formula	space group	method	remark	result
monoclinic BaNi₃(P₂O₇)₂	No. 14	r2SCAN+U	-	hydrostatic pressure coefficient of the energy gap 38.9 meV/GPa; theoretical volume deformation potential of the band gap a_V -3.74 eV; theoretical slope of the minimum direct gap vs. ln(V/V_0) -3.74 eV; fractional change in magnetic moment per fractional change in volume -0.01; hydrostatic bulk modulus 96.3 GPa
Ba2CuIrO6	I4/m	r2SCAN	-	hydrostatic pressure coefficient of the energy gap -3.4 meV/GPa; theoretical volume deformation potential of the band gap a_V 0.38 eV; theoretical slope of the minimum direct gap vs. ln(V/V_0) 0.09 eV; fractional change in magnetic moment per fractional change in volume -0.14; hydrostatic bulk modulus 112 GPa
monoclinic NaY(PO₄)F	No. 12	r2SCAN	-	hydrostatic pressure coefficient of the energy gap 58.4 meV/GPa; theoretical volume deformation potential of the band gap a_V -6.64 eV; hydrostatic bulk modulus 114 GPa
olivine-type NaErGeO₄	-	r2SCAN	4f levels left out	hydrostatic pressure coefficient of the energy gap 34.5 meV/GPa; theoretical volume deformation potential of the band gap a_V -3.49 eV; theoretical slope of the minimum direct gap vs. ln(V/V_0) -3.93 eV; hydrostatic bulk modulus 101 GPa
monoclinic CaAlH₅ (calcium aluminum pentahydride)	No. 14	r2SCAN	-	hydrostatic pressure coefficient of the energy gap -35.0 meV/GPa; theoretical volume deformation potential of the band gap a_V 1.62 eV; theoretical slope of the minimum direct gap vs. ln(V/V_0) 0.29 eV; hydrostatic bulk modulus 46.2 GPa
Ba2ScGaSe5	Cmc21	r2SCAN+rVV10	-	hydrostatic pressure coefficient of the energy gap -26.5 meV/GPa; theoretical volume deformation potential of the band gap a_V 1.12 eV; theoretical slope of the minimum direct gap vs. ln(V/V_0) 1.12 eV; hydrostatic bulk modulus 42.1 GPa
rhombohedral ordered CdTe₀.₂S₀.₈	No. 160	r2SCAN+rVV10	-	hydrostatic pressure coefficient of the energy gap 12.2 meV/GPa; theoretical volume deformation potential of the band gap a_V -0.70 eV; theoretical slope of the minimum direct gap vs. ln(V/V_0) -0.70 eV; hydrostatic bulk modulus 57.3 GPa
orthorhombic RbGd₂CuS₄	No. 63	r2SCAN	-	hydrostatic pressure coefficient of the energy gap -37.0 meV/GPa; theoretical volume deformation potential of the band gap a_V 2.07 eV; theoretical slope of the minimum direct gap vs. ln(V/V_0) 1.68 eV; fractional change in magnetic moment per fractional change in volume 0.01; hydrostatic bulk modulus 56.0 GPa